DFT results

| compound | symmetry | system | method | remark | result |
|---|---|---|---|---|---|
| AlGaB2Sb4 | Pmm2 | +1% biaxial strain in the (001) plane | PET-OMat-S (machine-learned potential) | without LO-TO splitting | highest-frequency Γ mode without LO–TO splitting 494 cm-1 |
| In3BN4 | P-43m | at 9 GPa | vdW-DF3-opt2 | - | theoretical band gap 0.00 eV |
| AlGeO3 | P-31m | at 5 GPa | evGW0@PBEsol | - | theoretical minimum direct energy gap 6.653 eV |
| CdMgRbCsP2 | Pmm2 | - | PET-MAD-S 1.6 (machine-learned potential) | - | volume per atom 28.3 Å^3/atom |
| SnSi6C | Pm | -1.5% biaxial strain in the (100) plane | r2SCAN | - | total energy per atom referenced to zero strain 6.435 meV atom⁻¹; ⟨σ_∥⟩ (tension positive) -3.770 GPa |
| PbMn4Ba2Ge3 | Amm2 | - | LDA | - | net magnetization 0.77 Bohr magnetons per atom |
| KLuO2 | P63/mmc | +4.5% shear strain between [1-100] and [11-20] | MACE-MPA-0 (machine-learned potential) | without LO-TO splitting | highest-frequency Γ mode without LO–TO splitting 518 cm-1 |
| Cu2SiS2Te | Imm2 | at 4 GPa | r2SCAN | - | a 3.828 Å; unit cell dimension b 11.06 Å; c-axis length 5.436 Å; crystallographic density D_x 5.004 g/cm³; mean NN distance 2.229 Å; min. S–1NN distance 2.110 Å |
| InAl3PAsSb2 | Amm2 | - | PBEsol | without LO-TO splitting | highest-frequency Γ mode without LO–TO splitting 380 cm-1 |
| Ge4P5N3 | R3 | - | optB88-vdW | - | theoretical band gap 0.00 eV |
| ordered MoGe0.25Sn0.75 | P-6m2 | - | HSE06 | - | ΔE_f 0.33 eV/atom |
| In3CuSb2Te2 | P-4m2 | - | HISS | - | volume per atom 32.3 Å^3/atom |